According to MACE-MPA-0 (machine-learned potential), a (010) slab of Al<sub>5</sub>Cu<sub>2</sub>CoRh<sub>2</sub> [Amm2] (4.2 Å thick film) has a surface energy γ of 1.53 J/m^2.